First-principles data

## NbCoTe₂ (Cmce, no. 64), two-dimensional structure, 2 ML
rVV10 results
energy of cleavage: 0.5 J m⁻²